Simulation summary

MoReAl2Si2 (molybdenum rhenium aluminum silicide) in P4mm by r2SCAN → E_form -0.42 eV per atom
DyPaNi2B8 (dysprosium protactinium nickel boride) in Imm2 by r2SCAN → average volume per atom 10.0 Å3/atom
LiCaFeAs2 (lithium calcium iron arsenide) in Cccm by r2SCAN → net magnetization 0.00 μ_B/atom
Sn4Zn4K7Cs3Te17 in R3m by HSE06 → calculated smallest direct band-gap energy Eg,dir 1.38 eV